Simulation summary

hafnium oxide (Pca2₁, no. 29), complex of a N substitutional on O and a N substitutional on O (N_O–N_O), charge +1, spin 1/2, on the O site with 3 Hf at a mean 2.10 Å and the O site with 3 Hf at a mean 2.10 Å, about C1 symmetry, nucleus: Hf with 6 O at 2.10 to 2.31 Å and 1 N at 2.17 Å, 3.04 Å from the atom with the most spin by PBEsol on HSE06 geometries (remark: the electron may be partly the host's own; the isotropic part lacks core polarization) => isotropic component of the ¹⁷⁷Hf hyperfine tensor 85.7 MHz, axial part (A∥ − A_iso)/2 of the ¹⁷⁷Hf hyperfine tensor 7.55 MHz